Task: estimate the r²SCAN+D3(BJ) result for Ga₂SeS (P3̄m1, #164).
Answer: volume per atom 23.1 Å^3/atom